Computed values

formula  system  theory  result
pristine TiN(100)  reaction HfCpCl3 → C5H4Cl3Hf* + H* (by C-H scission, with the H going to the surface's N; HfCpCl3 = trichloro(cyclopentadienyl)hafnium), surface cell area 1.16 nm²  r2SCAN+rVV10  H-N distance at the transition state (a bond that the reaction forms) 1.21 Å; C-H distance at the transition state (a bond that the reaction breaks) 1.56 Å; lower bound on the transition state's imaginary frequency 958 cm-1
β-Si3N4(0001) with 6.0 NH2 and 6.0 NH per nm²  reaction N-H* + SiMe3(NMe2) → N-SiMe3* + HNMe2 (first ligand exchange), 1.50 nm² cell  r2SCAN+rVV10  H-N distance at the transition state (a bond that the reaction forms) 1.08 Å; Si-N distance at the transition state (a bond that the reaction forms) 2.34 Å; N-H distance at the transition state (a bond that the reaction breaks) 1.67 Å; Si-N distance at the transition state (a bond that the reaction breaks) 1.90 Å; lower bound on the transition state's imaginary frequency 143 cm-1
hydroxylated α-cristobalite SiO2(101) with 4.9 single silanols per nm²  reaction O-Mo(NtBu)2(NMe2)* + H2O → O-Mo(NtBu)(NHtBu)(NMe2)(OH)* (addition across a double bond; following O-H* + Mo(NtBu)2(NMe2)2 → O-Mo(NtBu)2(NMe2)* + HNMe2; the grafted Mo is bonded to one O of the surface), 1.63 nm² supercell  r2SCAN+rVV10  H-N distance at the transition state (a bond that the reaction forms) 1.24 Å; Mo-O distance at the transition state (a bond that the reaction forms) 2.32 Å; O-H distance at the transition state (a bond that the reaction breaks) 1.27 Å; lower bound on the transition state's imaginary frequency 1239 cm-1